Compound & Space group & System & Functional & Migration barrier E$_m$ for 3D percolation [eV] \\
\hline
Ag$_4$Sr$_2$Ba & Immm & diffusion of interstitial Ag, path: the easiest that leads in all three directions & r2SCAN on a learned potential's paths & 0.76 \\
WSc$_6$O$_{12}$ & R$\bar{3}$ & vacancy-mediated Sc self-diffusion, ion charge: 3, path: the easiest that leads in all three directions & r2SCAN on a learned potential's paths & 2.28 \\
Cu2HgSnTe4 & I-42m & Cu migration by the interstitial mechanism, path: the easiest that leads in all three directions & r2SCAN+rVV10 on a learned potential's paths & 0.24 \\
Bi$_2$Sr$_2$O$_5$ & Pnma & vacancy-mediated Sr self-diffusion, ion charge: 2, path: the easiest that leads in all three directions & r2SCAN on a learned potential's paths & 5.40 \\
tantalum diboride (TaB$_2$) & I4$_1$/amd & diffusion of interstitial B, path: the easiest that leads in all three directions & r2SCAN on a learned potential's paths & 1.02 \\
ZrO2 & Pca21 & O migration by the vacancy mechanism, charge: -2, path: the easiest that leads in all three directions & r2SCAN on a learned potential's paths & 0.75 \\
Ta$_2$Ti$_2$C$_3$ & C2/m & diffusion of interstitial C, path: the easiest that leads in all three directions & r2SCAN on a learned potential's paths & 4.70 \\
dehydrated dioptase (copper(II) metasilicate) & - & vacancy-mediated Cu self-diffusion, ion charge: 2, path: the easiest that leads in all three directions & r2SCAN on a learned potential's paths & 1.70 \\
eta-Ta$_2$N$_3$ & - & vacancy-mediated N self-diffusion, path: the easiest that leads in all three directions & r2SCAN on a learned potential's paths & 2.66 \\
Cu4CdZnSn2S8 & P-42m & Cu migration by the vacancy mechanism, charge: 1, path: the easiest that leads in all three directions & r2SCAN on a learned potential's paths & 1.36 \\
CoNaCs$_2$Cl$_6$ & Immm & vacancy-mediated Na self-diffusion, ion charge: 1, path: the easiest that leads in all three directions & r2SCAN+U+rVV10 on a learned potential's paths & 1.27 \\
orthorhombic calcium titanium trioxide & - & vacancy-mediated Ca self-diffusion, ion charge: 2, path: the easiest that leads in all three directions & r2SCAN on a learned potential's paths & 3.11 \\